[r2SCAN+U] AlCrO3 [R3c], (01-12) surface: surface formation energy = 1.76 J m⁻²
[r²SCAN] Rb2Hg3Se2S2 [Pbcn]: average volume per atom = 30.0 Å³ per atom
[r²SCAN] β1-Cu3Al [Fm-3m]: root mean square Fermi velocity = 12.46 10⁵ m/s, a-axis plasma energy ħω_p = 9.25 eV, ħω_p,b = 9.25 eV, ωp (E ∥ c) = 9.25 eV
[r²SCAN] TiW3Si8 [P4/mmm]: average volume per atom = 13.5 Å³ per atom
[r²SCAN] Ca4AgO5 [I4/m]: computed band-gap energy = 0.00 eV
[Boltzmann equation in PET-MAD, on a structure that the potential relaxed and DFT didn't, with S's mass set to 4] OsS2 [Pa-3], temperature: 300, mass of: S, mass: 4.0: MLIP-BTE ⟨κl⟩ at 300 K with one element assigned a different mass = 71.27 W/(m·K), largest principal value of the MLIP-BTE lattice thermal conductivity tensor at 300 K after mass substitution on one element = 71.27 W/(m·K), lattice thermal conductivity along the least conductive direction at 300 K (BTE, machine-learned potential, atomic mass of one element changed) = 71.27 W/(m·K), ratio of maximum to minimum directional lattice thermal conductivity at 300 K from the Boltzmann transport equation with a machine learning potential and a modified atomic mass for one element = 1.00, average κL at 300 K without isotope scattering (MLIP, BTE, one element's mass altered) = 76.51 W/(m·K), mean frequency-normalised phonon broadening at 300 K from Boltzmann transport using an ML force field with one element's atomic mass artificially changed = 0.73 %
[r²SCAN] Bi2CdSe4 [Fd-3m], (100) slab: surface formation energy = 0.26 J m⁻²
[r2SCAN+rVV10] Al9Sb7Te3 [Imm2]: bulk modulus B0 = 39 GPa
[r2SCAN+rVV10] Li2PdH6 [Fm-3m]: bulk modulus B0 = 33 GPa
[r2SCAN+rVV10] Bi2SiTeO8 [P-1]: average volume per atom = 11.6 Å³ per atom
[r²SCAN] Sr2YbMgSi2O8 [P21/c]: ρ = 5.30 g/cm^3, cohesive energy Ec = 6.04 eV per atom
[r²SCAN] ZrCuSiAs-type LaZnAsO [P4/nmm]: bulk modulus B0 = 75 GPa